First-principles data

formula	space group	method	remark	enthalpy of formation [eV/atom]
AuIrBa₂	R3m, #160	SCAN	doubtful: it includes the strain energy of another functional's geometry	-0.39
MoAlF6	Fm-3m	DFT (PBEsol)	-	-2.81
CoReGe	P6̄2m, #189	DFT-LDA	doubtful: it includes the strain energy of another functional's geometry	0.01
GaLiTe₂	I4/mcm, #140	hybrid DFT (HSE06)	doubtful: it includes the strain energy of another functional's geometry	-0.62
W₄NbSi₃C₈	P3m1, #156	PET-MAD-S 1.6 (machine-learned potential)	-	0.24
Al₄InP₂As₃	Imm2, #44	DFT (r2SCAN)	-	-0.61
AgLa₅S₈	I4̄, #82	DFT (r2SCAN)	-	-2.26
CdSnCl6	P312	WC	-	-0.98